First-principles data

| Crystal | Space group | Case | Method | Result |
|---|---|---|---|---|
| tetragonal SrZrPd2 | P4/mmm, tetragonal | (001) biaxial strain, ε = -0.5% | rev-vdW-DF2 | near-Fermi-level density of states (DOS, window half-width ≈ 0.2 eV) 0.666 states/eV per atom; average Fermi velocity 3.987 10⁵ m/s; E_strained − E_unstrained 0.563 meV per atom; mean in-plane stress σ_∥ (positive = tensile) -0.768 GPa |
| monoclinic K3La3S3Te2Se | Cm, monoclinic | - | DFT (PBEsol) | ε_∞ (isotropic average) 5.617; mean long-wavelength refractive index 2.370 |
| monoclinic SrGeSe2 | Cm, monoclinic | - | DFT (r2SCAN) | hole effective mass m_h* harmonically averaged over directions 0.326 m_e |
| RuAsTe | P21/c | - | DFT (LDA) | calculated band gap 0.9 eV |
| triclinic YSc3S8 | P1, triclinic | - | DFT (r2SCAN) | average distance d_avg from Sc to the 7 nearest atoms 2.674 Å |
| tetragonal LiAuAl2S4 | I-4, tetragonal | - | DFT (r2SCAN) | calculated smallest direct gap 2.718 eV |
| orthorhombic Ti3Ru | Immm, orthorhombic | (001) biaxial strain, ε = +2% | PET-MAD-S 1.6 (machine-learned potential) | E_strained − E_unstrained 10.81 meV per atom; mean in-plane stress σ_∥ (positive = tensile) 5.388 GPa |
| rhombohedral PdMnO2 | R-3m, rhombohedral | - | hybrid DFT (HSE06) | mean atomic volume 12 Å³/atom |